Calculated properties

Sb on Ga's site in InGaZnO4 (P2/m) (with its cations ordered, in its lowest form at each charge) was studied in HSE (remark: not checked against measurements), where its formation energy relative to the unstrained crystal at -1.5% hydrostatic volume strain, charge +2, Fermi energy at the valence band edge equals 203 meV, its formation energy relative to the unstrained crystal at +1.5% hydrostatic volume strain, charge +2, Fermi energy at the valence band edge equals -195 meV, its change in defect formation energy at -2% biaxial strain in the (001) plane for charge state +2, with the Fermi level at the VBM equals -96 meV, its change in defect formation energy at +2% biaxial strain in the (001) plane for charge state +2, with the Fermi level at the VBM equals 92 meV, its formation energy change ΔE_form at the VBM for defect charge +2 (uniaxial stress ∥ [100], -1% strain) equals 7 meV and its formation energy change ΔE_form at the VBM for defect charge +2 (uniaxial stress ∥ [100], +1% strain) equals -10 meV.